First-principles data

Task: estimate the r²SCAN with HSE06 band edges result for O_N in InGaN2 [Pmc21] (2b position, fractional coordinates 0.5, 0.36, 0.14, equilibrated with the material's decomposition products).
Answer: defect formation energy E^f for a mid-gap Fermi level -0.53 eV

Task: estimate the r²SCAN with HSE06 band edges result for v_In in Li4InAsO6 [C2] (optimal growth conditions for forming the defect) (remark: further charges may be stable).
Answer: defect formation energy E^f for a mid-gap Fermi level 2.35 eV